First-principles data

| Crystal | Case | Functional | Remark | log10 of the reverse reaction rate per site in s⁻¹ at unit coverages and 300 °C |
|---|---|---|---|---|
| reaction RhCp(CO)2* → RhCp(CO)* + CO* on Rh(100) | - | harmonic transition-state theory on RPBE//rev-vdW-DF2 | a ligand is bound by another atom than usual; an adsorbate's ring lies on the surface, and has nearly left its metal | 8.7 |
| surface reaction CHC(ads) → CH(ads) + C(ads) on nitrogen-covered Ir(111) (5.8 N atoms/nm²) | slab cell with a surface area of 1.03 nm² | harmonic transition-state theory on rev-vdW-DF2 | this method missed its lab check on clean surfaces' barriers | 2.2 |
| the reaction HCOOH* → HCO* + OH* on Ru(10-15) precovered with 1.8 PhEt per nm² | 1.69 nm² cell, PhEt: ethylbenzene | harmonic transition-state theory on optB88-vdW//rev-vdW-DF2 | the same calculation in rev-vdW-DF2 missed its lab check on clean surfaces' barriers | 3.2 |